crystal, space group, case, method, remark, result
LaRuZn, P-62m, "(10-10) surface, 12.0 Å thick film", GGA-PBEsol, -, DOS within ~0.2 eV of EF 0.574 states/eV per atom
Ba4CuPdZn2, P-6m2, "(11-20) surface, 8.9 Å thick film", r²SCAN, doubtful, DOS within ~0.2 eV of EF 0.802 states/eV per atom
NiPt2Ru3, Cm, -, HSE03, -, DOS within ~0.2 eV of EF 0.879 states/eV per atom
Ge4Ru2Y3, C2/m, "(010) surface, 6.4 Å thick film", N12, -, DOS within ~0.2 eV of EF 0.756 states/eV per atom
GaIn4Se2Te3, R-3m, "(11-20) surface, 8.4 Å thick film", GGA-PBEsol, -, DOS within ~0.2 eV of EF 0.321 states/eV per atom
AlAu2, Fm-3m, "(110) surface, 8.5 Å thick film", HSE, -, DOS within ~0.2 eV of EF 0.304 states/eV per atom
NiPdSb, F-43m, "(110) surface, 8.3 Å thick film", GGA-PBEsol, -, DOS within ~0.2 eV of EF 0.749 states/eV per atom
SnZr3, Pm-3m, "(111) surface, 7.6 Å thick film", HSE, -, DOS within ~0.2 eV of EF 1.014 states/eV per atom
ordered InP0.6As0.4, R-3m, "(11-20) surface, 5.8 Å thick film", r²SCAN, -, DOS within ~0.2 eV of EF 0.483 states/eV per atom
HfN2Ti2, Immm, "(010) surface, 6.1 Å thick film", HSE12s+SOC, -, DOS within ~0.2 eV of EF 0.362 states/eV per atom
InNiO3, Pnma, "(001) surface, 10.2 Å thick film", GGA-PBEsol, -, DOS within ~0.2 eV of EF 0.313 states/eV per atom; spin polarization near the Fermi level -16.42 %; maximum site-projected spin moment 0.630 Bohr magnetons
Heusler ScPd2Al, Fm-3m, "(110) surface, 8.9 Å film", HSE, doubtful, DOS within ~0.2 eV of EF 0.423 states/eV per atom
AuBi2Ni, P-3m1, "(10-10) surface, 3.8 Å thick film", GGA-PBEsol, -, DOS within ~0.2 eV of EF 0.244 states/eV per atom
CrTaC2, P4/mmm, "(110) surface, 6.5 Å film", DFT-LDA, doubtful, DOS within ~0.2 eV of EF 0.845 states/eV per atom; spin polarization near the Fermi level -1.11 %; maximum site-projected spin moment 1.485 Bohr magnetons
FeCoPd4, P4/mmm, -, r²SCAN, -, DOS within ~0.2 eV of EF 0.627 states/eV per atom; spin polarization near the Fermi level -60.42 %; maximum site-projected spin moment 3.290 Bohr magnetons
Pd4Si4Sr, I4/m, "(101) surface, 8.0 Å thick film", mBEEF, -, DOS within ~0.2 eV of EF 0.346 states/eV per atom
Al2HfSc4, R-3m, "(0001) surface, 21.8 Å thick film", MS1, -, DOS within ~0.2 eV of EF 1.068 states/eV per atom
CrMo2W, P4/mmm, "(110) surface, 4.3 Å thick film", r²SCAN, -, DOS within ~0.2 eV of EF 1.017 states/eV per atom
Ge2HfNi, P4/nmm, -, HISS+SOC, -, DOS within ~0.2 eV of EF 0.356 states/eV per atom
La2PdAgGe2, P-6m2, -, GGA-PBEsol, -, DOS within ~0.2 eV of EF 0.767 states/eV per atom; G_VRH 30.56 GPa; E_Hill 81.72 GPa; elastic modulus C11 149.9 GPa; elastic modulus C12 87.35 GPa; elastic modulus C13 62.56 GPa
Hf2Si2Ta, P4/mbm, "(100) surface, 10.2 Å thick film", r2SCAN+rVV10, -, DOS within ~0.2 eV of EF 0.661 states/eV per atom
AuIrTi, C2/m, "(100) surface, 8.7 Å thick film", GGA-PBEsol, -, DOS within ~0.2 eV of EF 0.877 states/eV per atom
AlCuPt2, I4/mmm, -, HSE, -, DOS within ~0.2 eV of EF 0.185 states/eV per atom; mean magnitude of the group velocity on the Fermi surface 12.25 10⁵ m/s
As3Pd4Sr2, I-4m2, "(100) surface, 4.3 Å thick film", GGA-PBEsol, doubtful, DOS within ~0.2 eV of EF 0.706 states/eV per atom
AlLa6Sb2, -, "(10-10) slab, film thickness ~7 Å, plane indexed on the ordered lattice, Nd replacing the outermost La atoms", GGA-PBEsol, -, DOS within ~0.2 eV of EF 2.221 states/eV per atom; spin polarization near the Fermi level 58.04 %; maximum site-projected spin moment 3.691 Bohr magnetons
Ge2Ru3Sc3Si, P-62m, "(10-10) surface, 12.0 Å thick film", WC, -, DOS within ~0.2 eV of EF 0.526 states/eV per atom
Ni2AgSi, P4/mmm, "(110) surface, 9.7 Å film", SCAN+rVV10, -, DOS within ~0.2 eV of EF 0.378 states/eV per atom
InPdTi, -, "(10-10) slab, ≈8 Å thick, In → Ga substitution at the outermost In sites", GGA-PBEsol, -, DOS within ~0.2 eV of EF 0.954 states/eV per atom
MnSi2, I4/mmm, "(001) surface, 11.0 Å thick film", r²SCAN, -, DOS within ~0.2 eV of EF 0.428 states/eV per atom; spin polarization near the Fermi level -37.87 %; maximum site-projected spin moment 2.393 Bohr magnetons
Ti2CoPd, P4/mmm, "(110) surface, 5.9 Å film", r2SCAN+rVV10, doubtful, DOS within ~0.2 eV of EF 0.807 states/eV per atom; spin polarization near the Fermi level 12.75 %; maximum site-projected spin moment 1.409 Bohr magnetons
LaCo2AsN, Cmcm, "(100) surface, 7.5 Å film", r2SCAN+rVV10, -, DOS within ~0.2 eV of EF 0.512 states/eV per atom; spin polarization near the Fermi level -40.57 %; maximum site-projected spin moment 1.403 Bohr magnetons
GaMnRuTa, F-43m, "(110) surface, 6.4 Å thick film", HSE, -, DOS within ~0.2 eV of EF 0.286 states/eV per atom; spin polarization near the Fermi level -11.17 %; maximum site-projected spin moment 4.047 Bohr magnetons